Computed values

| crystal | space group | method | remark | net spin moment [Bohr magnetons per atom] |
|---|---|---|---|---|
| KWSbO6 | Ima2 | r2SCAN+rVV10 | - | 0.0 |
| NaCl-type TmS | - | r²SCAN | 4f moments left out | 0.0 |
| VW7 | P4/mmm | r²SCAN | - | 0.0 |
| NaZn3V4O12 | R-3 | r2SCAN+U | - | 0.1 |
| Ba2ZnO2Cl2 | C2/m | HSEsol | - | 0.0 |
| Zr4Ga5 | I4/mmm | r²SCAN | - | 0.0 |
| NbRhSi | Pnma | r²SCAN | - | 0.0 |
| ZnSc6S4 | C2/m | r²SCAN | - | 0.0 |
| Ag5Au3S4 | P1 | r²SCAN | - | 0.0 |
| Sc4Sn2C | I4/mmm | r²SCAN | - | 0.0 |
| Bi2MgSnO6 | R3 | r2SCAN+rVV10 | - | 0.0 |
| HgBe3Te4 | P-43m | r²SCAN | - | 0.0 |
| sodalite-type Cd4Al6O12Te | - | r²SCAN | - | 0.0 |
| MoAl12 | Im-3 | r²SCAN | - | 0.0 |
| Ti6Ge5 | Ibam | r²SCAN | - | 0.0 |
| KLiS | P63/mmc | r²SCAN | - | 0.0 |
| Ca4Se3 | R-3m | r2SCAN+rVV10 | - | 0.0 |
| MgTaB4 | P6/mmm | GGA-PBEsol | - | 0.0 |
| AgNb2Te4 | C2/m | r2SCAN+rVV10 | - | 0.0 |
| Ti2MoIr | Fm-3m | r²SCAN | - | 0.0 |
| Pd5Ge2 | C2/c | r²SCAN | - | 0.0 |
| La3CuCl3 | I4132 | r2SCAN+rVV10 | the magnetic order is undecided | 0.1 |
| Pd3CdH | Pm-3m | r²SCAN | - | 0.0 |
| PbGeTe2 | Pm | r2SCAN+rVV10 | - | 0.0 |